First-principles data

Task: estimate the r2SCAN+rVV10 result for C$_{12}$H$_{20}$Cl$_2$CuN$_4$O$_{12}$ (P$\bar{1}$).
Answer: E(VB) − E(VB−1) in the spin channel of the valence-band maximum 0.82 eV and E$_{VBM}$ − E$_{VBM}$(opposite spin) 0.52 eV

Q: What does DFT (r2SCAN) give for Na$_3$Mn$_2$InS$_6$ (P$\bar{1}$)?
A: The E(VB) − E(VB−1) in the spin channel of the valence-band maximum is 0.32 eV.

Task: estimate the r2SCAN+U+rVV10 result for Mn3In4Cl10 (I4/mmm).
Answer: E(VB) − E(VB−1) in the spin channel of the valence-band maximum 0.00 eV

Q: What does r2SCAN+U+rVV10 give for MnGa$_2$I$_2$Br$_6$ (C2/m)?
A: The E(VB) − E(VB−1) in the spin channel of the valence-band maximum is 0.00 eV.

Q: What does DFT (r2SCAN) give for AgZnF$_4$ (P2$_1$/c)?
A: The E(VB) − E(VB−1) in the spin channel of the valence-band maximum is 0.02 eV.

Q: What does DFT (r2SCAN) give for KCu2(SeO4)2(OH)2 (C2/m)?
A: The E(VB) − E(VB−1) in the spin channel of the valence-band maximum is 0.72 eV.

Q: What does r2SCAN+U give for PbMgNiF$_6$ (P$\bar{3}$1c)?
A: The E(VB) − E(VB−1) in the spin channel of the valence-band maximum is 0.19 eV.

Q: What does r2SCAN+U give for YBi2NiO6 (R3)?
A: The E(VB) − E(VB−1) in the spin channel of the valence-band maximum is 0.15 eV.

Q: What does DFT (r2SCAN) give for ZnNbF$_6$ (P312)?
A: The E(VB) − E(VB−1) in the spin channel of the valence-band maximum is 0.00 eV.

Task: estimate the DFT (r2SCAN) result for Ba$_2$FeN$_2$ (C2/m).
Answer: E(VB) − E(VB−1) in the spin channel of the valence-band maximum 0.51 eV

Q: What does r2SCAN+U give for FeClF (P4$_2$/mmc)?
A: The E(VB) − E(VB−1) in the spin channel of the valence-band maximum is 0.00 eV.

Task: estimate the DFT (r2SCAN) result for Na$_2$Cr$_2$TiS$_6$ (C2/m).
Answer: E(VB) − E(VB−1) in the spin channel of the valence-band maximum 0.00 eV